- amorphous GeS2 network, reaction S-S + H2O → S-OH + H-S of one molecule with one S-S bond, single bond picked as typical, 2.05 Å, attacked S with S/Ge neighbour counts 1/1, leaving S with S/Ge counts 1/1, angle 101° to the bond: PBE0-D3(BJ) on r²SCAN+rVV10 geometries (remark: barely checked against measurements; a learned potential made the glass; probably about 0.2 eV too low, to judge by coupled cluster on molecules; the highest of 2 saddles) transition-state energy (relative to the free gas and the empty glass) 2.82 eV, activation barrier (from the molecule's lowest state beside the bond) 3.13 eV
- amorphous GeSe2 network, reaction Ge-Se + H2S → Ge-SH + H-Se of one molecule with one Ge-Se bond, for one representative 2.39 Å Ge–Se bond, attacked Ge coordinated by 4 Se, leaving Se by 2 Ge, Ge–Se–Ge angle 80°: rev-vdW-DF2 on r²SCAN+rVV10 geometries (remark: barely checked against measurements; a learned potential made the glass; probably about 0.2 eV too low, to judge by coupled cluster on molecules) transition-state energy (relative to the free gas and the empty glass) 1.01 eV, activation barrier (from the molecule's lowest state beside the bond) 0.71 eV
- amorphous As2Se3 network, reaction As-Se + H2 → As-H + H-Se of one molecule with one As-Se bond, for one representative 2.42 Å As–Se bond, attacked As coordinated by 3 Se, leaving Se by 2 As, As–Se–As angle 91°: PBE0-D3(BJ) on r²SCAN+rVV10 geometries (remark: barely checked against measurements; a learned potential made the glass; probably about 0.2 eV too low, to judge by coupled cluster on molecules; the attacked bond doesn't fully break) transition-state energy (relative to the free gas and the empty glass) 1.80 eV, activation barrier (from the molecule's lowest state beside the bond) 1.82 eV
- amorphous TiSi2O6 network, reaction Si-O + NH3 → Si-NH2 + H-O of one molecule with one Si-O bond, attack at Si with 4 O nearest neighbors, breaking a typical 1.6 Å bond to O, which has 1 Si and 2 Ti neighbors and bond angles of 100° and 151° with that bond: rev-vdW-DF2 on r²SCAN+rVV10 geometries (remark: barely checked against measurements; a learned potential made the glass; other bonds change too; probably about 0.2 eV too low, to judge by coupled cluster on molecules; the search is unsure in glasses with a metal; the attacked bond doesn't fully break; includes a lasting rearrangement of the glass) transition-state energy (relative to the free gas and the empty glass) 1.72 eV
- amorphous Si40O40N18C10H14 cell representing SiOCN with 11 at.% H, reaction Si-C + H2S → Si-SH + H-C of one molecule with one Si-C bond, one typical site, d(Si–C) = 1.88 Å, ∠Si–C–X = 106°, 106° and 129° to this bond, attacked Si coordination 2 O + 1 N + 1 C, leaving C coordination 2 H + 2 Si: r²SCAN+rVV10 (remark: barely checked against measurements; the glass is a bond-switching model; probably about 0.2 eV too low, to judge by coupled cluster on molecules) transition-state energy (relative to the free gas and the empty glass) 2.41 eV, activation barrier (from the molecule's lowest state beside the bond) 1.98 eV
- phosphosilicate glass (PSG) with P:Si = 1:8 (Si32P4O74 model), reaction Si-O + H2S → Si-SH + H-O of one molecule with one Si-O bond, lowest-lying among such bonds considered: r²SCAN on r²SCAN+rVV10 geometries (remark: barely checked against measurements; the glass is a bond-switching model; probably about 0.2 eV too low, to judge by coupled cluster on molecules) transition-state energy (relative to the free gas and the empty glass) 1.34 eV
- bond-switching model of amorphous SiO2 at normal density, reaction Si-O + H2 → Si-H + H-O of one molecule with one Si-O bond, for one 1.64 Å Si–O bond chosen for its low-energy transition state, attacked Si coordinated by 4 O, leaving O by 2 Si, Si–O–Si angle 129°: r²SCAN on r²SCAN+rVV10 geometries (remark: barely checked against measurements; the glass is a bond-switching model; probably about 0.2 eV too low, to judge by coupled cluster on molecules) transition-state energy (relative to the free gas and the empty glass) 2.08 eV, activation barrier (from the molecule's lowest state beside the bond) 2.11 eV
- amorphous WO3 network, reaction W-O + H2O → W-OH + H-O of one molecule with one W-O bond, for one representative 1.83 Å W–O bond, attacked W coordinated by 6 O, leaving O by 2 W, W–O–W angle 112°: rev-vdW-DF2 on r²SCAN+rVV10 geometries (remark: barely checked against measurements; a learned potential made the glass; its cells are open ones, with large voids; probably about 0.2 eV too low, to judge by coupled cluster on molecules; the search is unsure in glasses with a metal; the attacked bond doesn't fully break) transition-state energy (relative to the free gas and the empty glass) 0.46 eV
- amorphous TeO2 network, reaction Te-O + H2O → Te-OH + H-O of one molecule with one Te-O bond, average of 3 typical bonds: PBE0-D3(BJ) on r²SCAN+rVV10 geometries (remark: barely checked against measurements; a learned potential made the glass; probably about 0.2 eV too low, to judge by coupled cluster on molecules; many such bonds gave no path; at some sites the attacked bond doesn't fully break) transition-state energy (relative to the free gas and the empty glass) 1.13 eV, activation barrier (from the molecule's lowest state beside the bond) 1.33 eV
- organosilica glass (SiCOH) with Si:CH3 = 3:1 (model composition Si30C10O55H30), reaction Si-O + CH3OH → Si-OCH3 + H-O of one molecule with one Si-O bond, lowest-lying among such bonds considered: r²SCAN+rVV10 (remark: barely checked against measurements; the glass is a bond-switching model; probably about 0.2 eV too low, to judge by coupled cluster on molecules) transition-state energy (relative to the free gas and the empty glass) 0.25 eV
- hydrogenated amorphous silicon, with 10% H (modelled as H12Si108), reaction Si-H + H2S → Si-SH + H2 of one molecule with one Si-H bond, at one 1.49 Å bond picked for a low transition state, with the attacked Si bonded to 1 H and 3 Si, and the leaving H to 1 Si: PBE0-D3(BJ) on r²SCAN+rVV10 geometries (remark: barely checked against measurements; a learned potential made the glass; other bonds change too; some cells of the glass have a lower form; probably about 0.2 eV too low, to judge by coupled cluster on molecules) transition-state energy (relative to the free gas and the empty glass) 0.99 eV
- amorphous Hf2Si2O5N2 network, reaction Hf-O + NH3 → Hf-NH2 + H-O of one molecule with one Hf-O bond, at one 1.89 Å bond picked as typical, with the attacked Hf bonded to 3 O and 2 N, and the leaving O to 1 Si and 1 Hf at an angle of 157° to the bond: rev-vdW-DF2 on r²SCAN+rVV10 geometries (remark: barely checked against measurements; a learned potential made the glass; probably about 0.2 eV too low, to judge by coupled cluster on molecules; the search is unsure in glasses with a metal; the attacked bond doesn't fully break) transition-state energy (relative to the free gas and the empty glass) 1.98 eV, activation barrier (from the molecule's lowest state beside the bond) 2.49 eV
- a-SiC:H with 42 at.% H (modeled as Si40C44H60), reaction Si-Si + H2S → Si-SH + H-Si of one molecule with one Si-Si bond, at a representative 2.39 Å Si–Si bond, attacked Si coordinated by 1 H, 2 C and 1 Si, leaving Si by 2 C and 2 Si at 95°, 115° and 130° to the bond: rev-vdW-DF2 on r²SCAN+rVV10 geometries (remark: barely checked against measurements; the glass is a bond-switching model; other bonds change too; probably about 0.2 eV too low, to judge by coupled cluster on molecules) transition-state energy (relative to the free gas and the empty glass) 2.84 eV, activation barrier (from the molecule's lowest state beside the bond) 2.49 eV
- H-covered Si(111), reaction Cl(g) + H* → HCl(g) (abstraction by a radical) at a surface Si atom, 1.15 nm² cell: r²SCAN+rVV10 (remark: this method missed its lab check on barriers; a lower path may exist; a state is metallic, and so sensitive to the k-mesh; other bonds change too) transition-state energy (relative to the separated reactants) -0.82 eV, reverse barrier (from the adsorbed products) 0.48 eV
- porous OSG (SiCOH) network of composition Si27C18O45H54 with three Si atoms for every two methyl groups, reaction Si-O + H2S → Si-SH + H-O of one molecule with one Si-O bond, for one 1.61 Å Si–O bond chosen for its low-energy transition state, attacked Si coordinated by 4 O, leaving O by 2 Si, Si–O–Si angle 146°: r²SCAN+rVV10 (remark: barely checked against measurements; the glass is a bond-switching model; probably about 0.2 eV too low, to judge by coupled cluster on molecules) transition-state energy (relative to the free gas and the empty glass) 1.42 eV, activation barrier (from the molecule's lowest state beside the bond) 1.81 eV
- amorphous LaAlO3 network, reaction La-O + H2 → La-H + H-O of one molecule with one La-O bond, average of 3 typical bonds: rev-vdW-DF2 on r²SCAN+rVV10 geometries (remark: barely checked against measurements; a learned potential made the glass; probably about 0.2 eV too low, to judge by coupled cluster on molecules; the search is unsure in glasses with a metal; at some sites the attacked bond doesn't fully break; at some sites it includes a lasting rearrangement of the glass) transition-state energy (relative to the free gas and the empty glass) 1.93 eV
- amorphous Zn2SiO4 network, reaction Si-O + NH3 → Si-NH2 + H-O of one molecule with one Si-O bond, attack at Si with 4 O nearest neighbors, breaking a typical 1.61 Å bond to O, which has 1 Si and 2 Zn neighbors and bond angles of 108° and 143° with that bond: rev-vdW-DF2 on r²SCAN+rVV10 geometries (remark: barely checked against measurements; a learned potential made the glass; other bonds change too; probably about 0.2 eV too low, to judge by coupled cluster on molecules; the search is unsure in glasses with a metal; the attacked bond doesn't fully break) transition-state energy (relative to the free gas and the empty glass) 1.97 eV
- amorphous La2Si2O7 network, reaction La-O + H2 → La-H + H-O of one molecule with one La-O bond, single reaction site chosen for low E_TS and low E_product, 2.36 Å bond, first shell of attacked La: 7 O, of leaving O: 3 La, θ at O = 109° and 110° relative to the bond: r²SCAN+rVV10 (remark: barely checked against measurements; a learned potential made the glass; probably about 0.2 eV too low, to judge by coupled cluster on molecules; the search is unsure in glasses with a metal; the attacked bond doesn't fully break) transition-state energy (relative to the free gas and the empty glass) 0.34 eV
- H-free amorphous silicon oxycarbide with 9 at.% C (Si42C10O64 model), reaction Si-C + HBr → Si-Br + H-C of one molecule with one Si-C bond, average of 2 typical bonds: PBE0-D3(BJ) on r²SCAN+rVV10 geometries (remark: barely checked against measurements; the glass is a bond-switching model; probably about 0.2 eV too low, to judge by coupled cluster on molecules; the molecule may have easier ways to react; the search may have missed a lower form; at some sites a higher saddle may lie on the way) transition-state energy (relative to the free gas and the empty glass) 2.78 eV, activation barrier (from the molecule's lowest state beside the bond) 3.26 eV
- fluorosilicate glass (SiOF) with 7% F (modelled as Si36F8O68), reaction Si-O + H2S → Si-SH + H-O of one molecule with one Si-O bond, at one 1.63 Å bond picked for a low transition state, with the attacked Si bonded to 4 O, and the leaving O to 2 Si at an angle of 132° to the bond: PBE0-D3(BJ) on r²SCAN+rVV10 geometries (remark: barely checked against measurements; the glass is a bond-switching model; probably about 0.2 eV too low, to judge by coupled cluster on molecules; the highest of 2 saddles) transition-state energy (relative to the free gas and the empty glass) 1.25 eV, activation barrier (from the molecule's lowest state beside the bond) 1.72 eV
- amorphous Ga2O3 network, reaction Ga-O + NH3 → Ga-NH2 + H-O of one molecule with one Ga-O bond, attack at the Ga of one GaO6 unit, 2.01 Å bond taken as typical, leaving O shared by 3 Ga at 112° and 136° to this bond: r²SCAN+rVV10 (remark: barely checked against measurements; a learned potential made the glass; other bonds change too; probably about 0.2 eV too low, to judge by coupled cluster on molecules; the search is unsure in glasses with a metal; includes a lasting rearrangement of the glass; a higher saddle may lie on the way) transition-state energy (relative to the free gas and the empty glass) 2.05 eV
- amorphous Al2SiO5 network, reaction Al-O + NH3 → Al-NH2 + H-O of one molecule with one Al-O bond, average of 2 typical bonds: PBE0-D3(BJ) on r²SCAN+rVV10 geometries (remark: barely checked against measurements; a learned potential made the glass; probably about 0.2 eV too low, to judge by coupled cluster on molecules; the search is unsure in glasses with a metal; at some sites the attacked bond doesn't fully break) transition-state energy (relative to the free gas and the empty glass) 2.76 eV
- amorphous GeSe network, reaction Ge-Se + H2O → Ge-OH + H-Se of one molecule with one Ge-Se bond, one site chosen for a low TS energy: bond length 2.43 Å, Ge under attack bound to 2 Se and 2 Ge, departing Se bound to 2 Ge, ∠Ge–Se–Ge = 94°: PBE0-D3(BJ) on r²SCAN+rVV10 geometries (remark: barely checked against measurements; a learned potential made the glass; probably about 0.2 eV too low, to judge by coupled cluster on molecules; the highest of 2 saddles) transition-state energy (relative to the free gas and the empty glass) 0.64 eV, activation barrier (from the molecule's lowest state beside the bond) 0.84 eV
- borophosphosilicate glass with three B and two P to 14 Si (modelled as Si28B6P4O75), reaction P=O + H2 → P(H)-OH of one molecule with one P=O bond, lowest found in a search over such bonds: r²SCAN+rVV10 (remark: barely checked against measurements; the glass is a bond-switching model; probably about 0.2 eV too low, to judge by coupled cluster on molecules) transition-state energy (relative to the free gas and the empty glass) 1.43 eV
- amorphous CaMgSi2O6 network, reaction Mg-O + NH3 → Mg-NH2 + H-O of one molecule with one Mg-O bond, average of 3 typical bonds: PBE0-D3(BJ) on r²SCAN+rVV10 geometries (remark: barely checked against measurements; a learned potential made the glass; probably about 0.2 eV too low, to judge by coupled cluster on molecules; the search is unsure in glasses with a metal; many such bonds gave no path; at some sites the attacked bond doesn't fully break; at some sites the product is barely a minimum) transition-state energy (relative to the free gas and the empty glass) 1.72 eV
- amorphous SiOₓ with x = 1.75 (modelled as Si40O70), reaction Si-O + H2 → Si-H + H-O of one molecule with one Si-O bond, at one 1.61 Å bond picked as typical, with the attacked Si bonded to 4 O, and the leaving O to 2 Si at an angle of 123° to the bond: PBE0-D3(BJ) on r²SCAN+rVV10 geometries (remark: barely checked against measurements; the glass is a bond-switching model; probably about 0.2 eV too low, to judge by coupled cluster on molecules; the highest of 2 saddles) transition-state energy (relative to the free gas and the empty glass) 2.72 eV, activation barrier (from the molecule's lowest state beside the bond) 2.83 eV